Simulation summary

Rb2S5 (No. 19)
functional: r²SCAN+rVV10 and r²SCAN
largest harvesting figure: 0.12 GPa

Rb2Al2Si3O10 (Fdd2)
functional: r²SCAN
largest harvesting figure: 1.7 GPa